| Compound | Space group | System | Theory | Remark | Result |
|---|---|---|---|---|---|
| reaction Ru(Me-amd)2(CO)* → Ru(Me-amd)(CO)* + Me-amd* on Ru(0001) | - | Me-amd: N,N'-dimethylacetamidinate | RPBE//rev-vdW-DF2 | - | E_a from the adsorbed reactant 0.07 eV |
| LuNiAl4 | Cmcm | r2SCAN structure, axes a < c < b | LAK | - | a-axis ρ₀λ figure of merit in the constant-mean-free-path approximation 11.8 ×10⁻¹⁶ Ω m²; ρλ along the b axis at constant λ 37.7 ×10⁻¹⁶ Ω m²; ρ₀λ product along c (constant mean free path approximation) 13.7 ×10⁻¹⁶ Ω m²; ρλ (constant λ, from direction-averaged σ) 16.3 ×10⁻¹⁶ Ω m² |
| isolated system of one neutral fluorine atom and one neutral zirconium atom | - | lowest electronic state found, spin-unrestricted | scalar-relativistic r2SCAN | - | net number of unpaired electrons at 1 Å 3; net number of unpaired electrons at 1.1 Å 3; net number of unpaired electrons at 1.2 Å 3; net number of unpaired electrons at 1.3 Å 1; net number of unpaired electrons at 1.4 Å 1; net number of unpaired electrons at 1.5 Å 3 |
| Mg and Si co-doped wurtzite AlN (4.17% and 4.17% of cation sites, respectively) | - | stress-free, one quasi-random Al44Mg2Si2N48 cell, single domain | DFT (r2SCAN) | not checked against measurements | elastic modulus C11 399 GPa; elastic modulus C12 136 GPa; elastic modulus C13 104 GPa; elastic modulus C33 377 GPa; elastic modulus C44 121 GPa |
| bare Cu(111) versus amorphous SiO2 with 4.1 OH per nm² | - | initial uptake of (cyclopentadienyl)tris(dimethylamido)hafnium after the inhibitor 3-hexyne (100 Pa; a full layer wherever it stays), precursor at 10 Pa | transition-state theory on r2SCAN+rVV10 (no better than guessing on published processes) | this method missed its lab check on sticking probabilities; first steps on ideal surfaces, not a film's selectivity; one patch of a glass that a learned potential made; the slab has a lower form; this approach missed its lab check on selectivity; uptake on Cu(111) is rough | log10(R_Cu(111)/R_SiO2) for uptake at 250 °C -14.2; log10(R_Cu(111)/R_SiO2) for uptake at 350 °C -12.9 |
| surface reaction NH2_ad → NH_ad + H_ad on Si-terminated MoSi2(112) (tetragonal phase) in the presence of 9.7 coadsorbed N per nm² | - | 1.24 nm² cell | RPBE//rev-vdW-DF2 | the surface itself rearranges; the layer has a lower arrangement that the search missed; the barrier may be too high, as the path starts above the reactants' lowest state; may include a further rebuilding of the surface; the barrier may be too low, as DFT didn't follow the whole path | E_a from the adsorbed reactant 2.27 eV |
| dissociation of adsorbed SiH3I into adsorbed SiH3 and I on the Si/Ti-terminated Ti5Si3(0001) surface | - | - | rev-vdW-DF2 | this method missed its lab check; the program warned about an electronic state; an adsorbate has partly split; it probably has a faster way to split | E_a from the adsorbed reactant 0.44 eV |
| Si(GeH3)F2-GeH3(aq) | - | before any attack on the bond shown by the dash | B3LYP-D4/C-PCM | - | Si–Ge distance to the leaving group 2.396 Å |
| dissociation of adsorbed CH2NCHC into adsorbed CHNCHC and H on the Co/Si-terminated CoSi(100) surface | - | - | r2SCAN+rVV10//rev-vdW-DF2 | not checked against measurements; the slab's lower magnetic state isn't used | ΔE_rxn (species adsorbed separately) 0.11 eV |
| fcc-Ag Σ9 ATGB with boundary planes (771) and (-5-57) and rotation axis [1-10] | - | - | PBEsol + Landauer transport | the same calculation in r2SCAN missed its lab check; a lower structure may exist | RA 0.225 fΩ m²; 1 − T̄ for electrons incident from the (771) grain (T̄ = mean transmission probability) 18.5 %; 1 − T̄ for electrons incident from the (-5-57) grain (T̄ = mean transmission probability) 14.6 %; Landauer conductance per unit cross-sectional area 0.7348 ×10¹⁵ S/m² |
| reduced-density amorphous InGaZnO4 (ρ = 5.53 g cm⁻³) | - | Ga atom (bonded to 4 O; 3.86 Å from the defect) at an O vacancy (charge +2; the missing O was bonded to 1 In, 1 Ga and 1 Zn; nearest metals Ga at 1.8 Å, Zn at 1.8 Å, In at 2.2 Å, Zn at 2.8 Å and Zn at 3.3 Å) | DFT (r2SCAN) | not checked against measurements; a learned potential made the glass; without the cell's charged background, about 0.2 eV higher per unit of positive charge; with the core hole its sign may differ | Ga 1s binding energy shift without final-state effects, relative to the Ga average in the defect-free film 0.07 eV; Ga 1s binding energy shift in the initial-state approximation, relative to the same atom without the defect 0.07 eV |
| amorphous Al2O3 with 7.2 OH per nm² | - | WCl5 adsorbed on a full inhibitor layer of (dimethylamino)trimethylsilane (bound by SiMe3(NMe2) + H* → SiC3H9* + C2H7N; 2.7 per nm²), less one molecule per cell,, 1.11 nm² cell | optB88-vdW//r2SCAN+rVV10 | not checked against measurements; one patch of a glass that a learned potential made; the slab has a lower form | molecular adsorption energy (negative if bound) -1.69 eV |
| Ru/o-Hf0.5Zr0.5O2/Ru stack in short circuit ((111)-oriented Pca2_1 film, (0001)-oriented metal) | - | 6 cation planes thick, ordered alloy, hcp Ru strained to fit the film, abrupt single-domain model, polarization counted from cubic fluorite, with 1/2 H added for each outermost cation at its top interface | LDA on r2SCAN+rVV10 geometries | not checked against measurements; such voltages were far off in lab checks, mostly with the wrong sign | (φ_n^top − φ_n^bottom)/e at zero displacement field -0.04 V |
| wurtzite ZnO alloyed with Mg at 8.33% of the cation sites | - | stress-free, one quasi-random Zn44Mg4O48 cell | DFT (r2SCAN) | not checked against measurements | lattice parameter a 3.238 Å; unit-cell edge c 5.204 Å |
| P42/nmc-phase ZrO2 whose cation sites are 12.5% Y and whose O sites are 3.12% vacant, the vacancies compensating the dopant | - | clamped to the polar phase's (111) plane at 0% biaxial strain, in its own lowest orientation, one quasi-random Zr28Y4O62 cell | DFT (LDA) | the same calculation in r2SCAN+rVV10 missed its lab check | direction-averaged clamped-strain static permittivity 33.0; zero-frequency out-of-plane permittivity, strain-clamped, with the fourfold axis roughly 55° from the film normal 29.8; lowest principal static κ at fixed strain 28.6; second-largest principal static permittivity at constant strain 31.8; largest principal static ε_r at constant strain 38.6 |
| the reaction CH2CCH2* → CH2CCH* + H* on Al-terminated θ-CuAl2(001) | - | - | harmonic transition-state theory on r2SCAN+rVV10//rev-vdW-DF2 | the same calculation in rev-vdW-DF2 missed its lab check on barriers; the surface itself rearranges | log10 of the rate constant of the forward reaction in s⁻¹ at 200 °C -1.8; log10 of the rate constant of the forward reaction in s⁻¹ at 300 °C 0.8; log10 of the rate constant of the forward reaction in s⁻¹ at 400 °C 2.6; log10 of the site-normalized backward rate constant in s⁻¹ at unit coverages, 300 °C 3.6; log10 of the reactive sticking coefficient at 300 °C 0.0 |
| isolated surface vacancy on fcc-Al(110) | - | in a larger cell of 160 sites, ideal cut | DFT (r2SCAN) | this method missed its lab check on pure metals' adatoms; this ideal face wouldn't be stable in equilibrium | diffusion barrier E_m along [-110] 0.58 eV; migration barrier across [-110] 0.58 eV |
| rutile GeO2 | P42/mnm | Si on Ge's site | DD-RSH-CAM | - | minimum Si–O interatomic distance in charge state +2 1.68 Å; off-centre displacement of the Si atom at charge +2 0.27 Å; minimum Si–O interatomic distance in charge state +1 1.73 Å; off-centre displacement of the Si atom at charge +1 0.18 Å; minimum Si–O interatomic distance in charge state 0 1.79 Å; off-centre displacement of the Si atom at charge 0 0.00 Å |
| phosphosilicate glass with one P to eight Si (modelled as Si32P4O74) | - | reaction Si-O + HCl → Si-Cl + H-O of one molecule with one Si-O bond, at one 1.62 Å bond picked as typical, with the attacked Si bonded to 4 O, and the leaving O to 2 Si at an angle of 141° to the bond | PBE0-D3(BJ) on r2SCAN+rVV10 geometries | the glass is a bond-switching model | calculated supercell bandgap at the Γ point prior to insertion of the molecule 7.85 eV; calculated reactant-state energy gap of the cell at the Gamma point (molecule alongside) 7.22 eV; calculated E_g (supercell, Γ, product state) 6.89 eV |
| gaseous AlF2I | - | - | PBE0-D3(BJ) | - | dipole moment (magnitude) 1.16 D; HOMO level -8.42 eV; calculated HOMO-LUMO gap (E_LUMO − E_HOMO) 6.71 eV; zero-point energy, E_ZPE 16.0 kJ mol⁻¹; standard molar entropy S°_m(298 K) 319 J/(mol K) |
| rocksalt TaC | Fm-3m, no. 225 | Ta-site Ge | DFT (r2SCAN) | not checked against measurements | isotropic elastic dipole (positive for lattice expansion) 0.7 eV |
| zinc-blende BP | F-43m | Y on B's site, neutral, Y relaxed off the site, 1e20 defects/cm³ | r2SCAN + T-matrix and Boltzmann transport | this method missed its lab check | defect contribution to the mean phonon scattering rate at 1.5 THz 0.73 ns⁻¹; defect contribution to the mean phonon scattering rate at 2 THz 5.4 ns⁻¹; defect contribution to the mean phonon scattering rate at 3 THz 72 ns⁻¹; defect contribution to the mean phonon scattering rate at 4 THz 110 ns⁻¹; defect contribution to the mean phonon scattering rate at 6 THz 130 ns⁻¹; defect contribution to the mean phonon scattering rate at 8 THz 170 ns⁻¹ |
| C in place of one Sc atom 2.6 Å below the Sc-terminated ScSi(010) surface | - | axes c < a < b, C relaxes off the site | RPBE on rescaled rev-vdW-DF2 geometries | the same calculation in rev-vdW-DF2 missed its lab check on pure metals; run without spin, though it may be magnetic; metastable, as the impurity lies lower away from the site; reference state: run without spin, though it may be magnetic; reference state: metastable, as the impurity lies lower away from the site | energy of the impurity at this site relative to the same kind of site 4.8 Å deep (negative means more stable here) -0.31 eV |
| clean TiN(100) | - | MoO2Cl2 adsorbed on a full inhibitor layer of trichloro(propyl)silane (bound by Si(nPr)Cl3 → SiC3H7Cl2* + Cl*; 1.7 per nm²), less one molecule per cell,, 1.78 nm² cell | optB88-vdW//r2SCAN+rVV10 | not checked against measurements; its electronic state is in doubt | molecular adsorption energy (negative if bound) -3.91 eV |
| bare (110) face of tungsten | - | inhibitor layer of phenol (bound by phenol → C6H5O* + ½ H2), 1.48 nm² cell | optB88-vdW//r2SCAN+rVV10 | r2SCAN+rVV10 missed its lab check on layers' densities and losses; its electronic state is in doubt | reaction energy per molecule for raising the grafting density from 2.7 to 3.4 nm⁻² -1.27 eV |
| isolated W adatom on Ta(110) whose top layer contains Co at a fraction of 1/4 | - | - | DFT-PBEsol | the added element's arrangement is assumed | closest Ta separation at the diffusion saddle point (lowest-barrier hop) 2.38 Å; adatom height at the transition state of the easiest hop, relative to the clean surface's outermost atom 1.84 Å; Bader charge at the transition state of the lowest-barrier hop -0.42 e; abs(μ_spin) on the adatom (Hirshfeld, easiest-hop saddle) 0.00 Bohr magnetons |
| the gas-phase dissociative electron attachment e⁻ + RuMe4 → RuMe3 + CH3⁻ | - | - | B2GP-PLYP-D3(BJ)//ωB97X-D3(BJ) | not checked against measurements | E_th (thermochemical, 0 K) 2.76 eV |
| gas-phase dissociative ionization e⁻ + Sn(NEtMe) → Sn + NEtMe⁺ (rearranged) + 2 e⁻ | - | - | r2SCAN-D4//ωB97X-D3(BJ) | not checked against measurements; an atom's spin-orbit lowering may be too small | E_th (thermochemical, 0 K) 7.77 eV |
| gas-phase reaction ZrCl3(NHtBu) → ZrCl3 + NHtBu | - | - | ωB97M-V//PBE0-D3(BJ) | not checked against measurements | bond dissociation energy at 298 K (as an enthalpy) 402.5 kJ mol⁻¹; reaction free energy at 298 K and 1 bar 347 kJ mol⁻¹; reaction free energy at 500 K and 1 bar 307 kJ mol⁻¹; reaction free energy at 700 K and 1 bar 268 kJ mol⁻¹ |
| reaction Al(N(CH3)2)3I* → Al(N(CH3)2)2I* + N(CH3)2* on Al-terminated γ-TiAl(110) | - | - | rev-vdW-DF2 | this method puts whole depositions too far uphill | ΔE_rxn (species adsorbed separately) -0.67 eV |
| gaseous MoOFCl | - | name: chlorofluorooxomolybdenum | ωB97M-V//ωB97X-D3(BJ) | - | Mo 4d character of the orbital vacated on vertical ionization 70 %; Cl 3p character of the orbital vacated on vertical ionization 20 %; F 2p character of the orbital vacated on vertical ionization 7 %; RMS radius of the orbital vacated by vertical ionization 1.5 Å |
| fifth intermediate in the aqueous cleavage of the Si-N bond of Si(NH2)2-NH in the ring Si(NH2)2NH(SiH2NH)2 (a cluster model of silicon nitride) by acid hydrolysis with H3O⁺ | - | 3 further explicit waters, etchant at 1 mol/L, associative path; at this point: adduct | ωB97M-V/SMD//B3LYP-D4 | - | Wiberg bond index of the Si–N bond to the leaving group 0.52; IAO-derived charge of the silicon center 1.72 e; IAO charge on the leaving N -0.96 e; Wiberg bond index of the newly formed Si–O bond 1.01 |